Calculated properties

| compound | space group | method | single-crystal elastic constant C11 [GPa] | single-crystal elastic constant C12 [GPa] | single-crystal elastic constant C13 [GPa] | single-crystal elastic constant C33 [GPa] | single-crystal elastic constant C44 [GPa] | single-crystal elastic constant C14 [GPa] |
|---|---|---|---|---|---|---|---|---|
| SrPt$_2$Al | R$\bar{3}$m | r2SCAN meta-GGA | 202 | 76.3 | 75.9 | 216 | 43.5 | 1.0 |